DFT results

Q: What does r²SCAN+rVV10 give for TiO2:Al,Mo (rutile, 2 Al_Ti + 1 Mo_Ti in 8 f.u.) (lowest arrangement found, stress-free, space group Imm2) (remark: not checked against measurements; another form of the cell is lower in this method; functionals give different space groups)?
A: The share of Ti in the conduction band edge is 0.22.